Calculated properties

Mg segregant at the N-terminated Ir(111)/TiN(111) coincidence interface, most energetically favourable site, 1 impurity atom per 1.02 nm², cell matching 16:13, misorientation 13.9°, strain on TiN 0.8%/0.8% by r²SCAN (remark: an idealized interface, with no sites tried inside the TiN) → shortest Mg-N distance from the solute 2.14 Å, shortest Mg-Ir distance from the solute 2.61 Å, Bader charge of the Mg solute 1.68 e, Voronoi volume of the Mg solute 14.1 Å³